Calculated properties

We ran r²SCAN+rVV10, averaged at 300 K on GaAsO4 (space group P2/c) and found that its average hole effective mass is 4.67 m_0.